PtMnSb (space group P42/mmc), Cu_Mn, x_Cu = 12.5% by LDA -> N(E) within ~0.4 eV of EF 0.508 states/eV per atom, spin polarisation near the Fermi level -20.99 %, total magnetic moment per cell 30.43 Bohr magnetons, highest spin moment of any atom 3.997 Bohr magnetons
Zn3CuAg (space group P3m1), (11-20) surface, 6.4-Å-thick slab by PET-OMAD-S (machine-learned potential) -> surface energy 1.1 J m⁻²
Ge3C (space group P-4m2), (100) surface, 12.7-Å-thick slab by PBEsol -> N(E) within ~0.2 eV of EF 0.159 states/eV per atom
ordered In0.5Al0.5P0.5As0.5 (space group R3m) by PBE -> lattice parameter a 4.118 angstrom, lattice parameter c 20.34 angstrom, density ρ 4.130 g cm⁻³, mean nearest-neighbor separation 2.498 angstrom, shortest interatomic distance 2.467 angstrom